Computed values

* a-InGaZnO (In:Ga:Zn = 10:1:1), O atom (bonded to 4 In; 3.11 Å from the defect) at interstitial H (charge -1; as H on metal; nearest metals In at 1.8 Å, Zn at 2.2 Å, In at 2.8 Å, In at 3.2 Å and In at 3.2 Å): r2SCAN meta-GGA (remark: such values missed their lab check; a learned potential made the glass; usually not the lowest form at this charge; includes a lasting rearrangement of the glass) quadrupole coupling C_Q of ¹⁷O 1.47 MHz, field-gradient asymmetry η 0.54
* amorphous In-Ga-Zn oxide (In:Ga:Zn = 3:2:1), O atom (bonded to 1 In and 2 Ga; 2.99 Å from the defect) at an O vacancy holding one H (charge -1; as H on metal; the missing O was bonded to 1 In and 2 Ga; nearest metals Ga at 1.8 Å, In at 2.4 Å, Ga at 2.8 Å, In at 3.4 Å and Ga at 3.5 Å): r2SCAN meta-GGA (remark: such values missed their lab check; a learned potential made the glass; it may ionize in a larger cell; metals trap two of the electrons, and in HSE06 such forms are almost never as stable as charge +1) quadrupole coupling C_Q of ¹⁷O -4.66 MHz, field-gradient asymmetry η 0.84
* non-crystalline Ga₂O₃, O atom (bonded to 3 Ga; 3.06 Å from the defect) at an O vacancy (charge 0; the missing O was bonded to 3 Ga; nearest metals Ga at 1.5 Å, Ga at 1.6 Å, Ga at 2.1 Å, Ga at 3.2 Å and Ga at 3.4 Å): r2SCAN meta-GGA (remark: such values missed their lab check; a learned potential made the glass) quadrupole coupling C_Q of ¹⁷O 5.91 MHz, field-gradient asymmetry η 0.36
* a-InGaZnO (In:Ga:Zn = 1:4:1), O atom (bonded to 1 In and 2 Ga; 3.77 Å from the defect) at an O vacancy (charge 0; the missing O was bonded to 3 Ga; nearest metals Ga at 1.4 Å, Ga at 1.7 Å, Ga at 2.0 Å, Ga at 3.3 Å and Ga at 3.7 Å): r2SCAN meta-GGA (remark: such values missed their lab check; a learned potential made the glass; includes a lasting rearrangement of the glass) quadrupole coupling C_Q of ¹⁷O 5.05 MHz, field-gradient asymmetry η 0.24
* a-InGaZnO (In:Ga:Zn = 1:2:1), O atom (bonded to 2 In and 2 Ga at 1.97 to 2.46 Å), quenched sample no. 7, free of defects: HSE06 on r2SCAN geometries (remark: such values missed their lab check; a learned potential made the glass) quadrupole coupling C_Q of ¹⁷O -2.15 MHz
* amorphous In2O3, O atom (of a hydroxyl; neighbours In at 2.16 Å (which has 6 O), In at 2.28 Å (5 O), In at 2.40 Å (6 O); H at 1.028 Å; 1.03 Å from the defect) at interstitial H (charge -1; as a hydroxyl; nearest metals In at 2.3 Å, In at 2.7 Å, In at 2.7 Å, In at 2.8 Å and In at 3.1 Å): LAK on r2SCAN geometries (remark: such values missed their lab check; a learned potential made the glass; it may ionize in a larger cell; metals trap two of the electrons, and in HSE06 such forms are almost never as stable as charge +1; includes a lasting rearrangement of the glass; the sign means little, as η is near 1) quadrupole coupling C_Q of ¹⁷O -2.84 MHz, field-gradient asymmetry η 0.85
* a-In-Zn-O (cation ratio In:Zn = 1:5), O atom (bonded to 4 Zn at 1.92 to 2.04 Å) (the lower in coupling of 2 such), quenched sample no. 3, free of defects: HSE06 on r2SCAN geometries (remark: such values missed their lab check; a learned potential made the glass) quadrupole coupling C_Q of ¹⁷O -2.19 MHz
* amorphous Ga-Zn oxide (Ga:Zn = 1:1), O atom (bonded to 2 Ga and 2 Zn at 1.85 to 2.15 Å) (the lower in coupling of 2 such), defect-free, quenched sample 3: HSE06 on r2SCAN geometries (remark: such values missed their lab check; a learned potential made the glass) quadrupole coupling C_Q of ¹⁷O -2.90 MHz
* a-In-Ga-O (cation ratio In:Ga = 2:1), O atom (bonded to 2 In and 1 Ga; 3.81 Å from the defect) at interstitial H (charge -1; as a hydroxyl; nearest metals In at 2.5 Å, Ga at 2.7 Å, In at 2.8 Å, In at 2.8 Å and Ga at 2.9 Å): HSE06 on r2SCAN geometries (remark: such values missed their lab check; a learned potential made the glass; it may ionize in a larger cell; metals trap two of the electrons, and in HSE06 such forms are almost never as stable as charge +1; includes a lasting rearrangement of the glass) quadrupole coupling C_Q of ¹⁷O 5.64 MHz
* amorphous In-Ga-Zn oxide (In:Ga:Zn = 2:3:1), O atom (bonded to 3 Ga; to 1 In and 3 Ga without the defect; 2.73 Å from the defect) at an O vacancy holding two H (charge +2; as one H on metal and a hydroxyl; the missing O was bonded to 1 In and 2 Ga; nearest metals Ga at 1.8 Å, In at 2.2 Å, Ga at 2.5 Å, Ga at 3.4 Å and Ga at 3.8 Å): r2SCAN meta-GGA (remark: such values missed their lab check; a learned potential made the glass) quadrupole coupling C_Q of ¹⁷O -3.37 MHz, field-gradient asymmetry η 0.58
* a-In-Ga-O (cation ratio In:Ga = 1:1), O atom (bonded to 1 In and 2 Ga; 3.13 Å from the defect) at an O vacancy (charge 0; the missing O was bonded to 1 In and 2 Ga; nearest metals In at 1.5 Å, Ga at 1.8 Å, Ga at 2.5 Å, Ga at 3.0 Å and Ga at 3.6 Å): r2SCAN meta-GGA (remark: such values missed their lab check; a learned potential made the glass) quadrupole coupling C_Q of ¹⁷O 4.42 MHz, field-gradient asymmetry η 0.32
* a-Ga-Zn-O (cation ratio Ga:Zn = 1:2), O atom (bonded to 2 Ga and 1 Zn; to 2 Ga and 2 Zn without the defect; 3.88 Å from the defect) at an O vacancy (charge 0; the missing O was bonded to 4 Zn; nearest metals Zn at 1.5 Å, Zn at 1.6 Å, Zn at 1.9 Å, Zn at 2.2 Å and Zn at 3.1 Å): LAK on r2SCAN geometries (remark: such values missed their lab check; a learned potential made the glass) quadrupole coupling C_Q of ¹⁷O -3.71 MHz